{"compound": "AgAu3O4", "space_group": "P-1", "method": "MACE-MPA-0 (machine-learned potential)", "bulk elastic modulus [GPa]": 57}
{"compound": "TiMnIrGe", "space_group": "F-43m, no. 216", "method": "DFT (PBEsol)", "bulk elastic modulus [GPa]": 244}
{"compound": "ScNi3PtAu", "space_group": "R3m", "method": "DFT (PBEsol)", "bulk elastic modulus [GPa]": 192}
{"compound": "rock salt PbSe", "method": "hybrid DFT (HSE06)", "bulk elastic modulus [GPa]": 51, "experimental value": "bulk modulus 47.7 GPa (cubic, from single-crystal elastic constants)"}
{"compound": "CdSn3Te4", "space_group": "P4/mmm, no. 123", "method": "DFT (PBEsol)", "bulk elastic modulus [GPa]": 49}
{"compound": "Rb2AgBr3Cl", "space_group": "Amm2, no. 38", "method": "DFT (PBEsol)", "bulk elastic modulus [GPa]": 11}
{"compound": "Y3PdPtCd4", "space_group": "Cm, no. 8", "method": "PET-OMAD-S (machine-learned potential)", "bulk elastic modulus [GPa]": 73}
{"compound": "MgCu2SiS2Te2", "space_group": "Fmm2, no. 42", "method": "DFT (r2SCAN)", "bulk elastic modulus [GPa]": 62}
{"compound": "Sr2CaAg3", "space_group": "P-3m1, no. 164", "method": "DFT (PBEsol)", "bulk elastic modulus [GPa]": 36}
{"compound": "Ta5WMo4", "space_group": "P4/mmm, no. 123", "method": "EAM (force field)", "bulk elastic modulus [GPa]": 222}
{"compound": "chalcopyrite CuInS2", "space_group": "I-42d, no. 122", "method": "DFT (r2SCAN)", "bulk elastic modulus [GPa]": 74, "experimental value": "bulk modulus 71.1 GPa (chalcopyrite)"}
{"compound": "HfVSn2O8", "space_group": "Immm, no. 71", "method": "vdW-DF2", "bulk elastic modulus [GPa]": 177}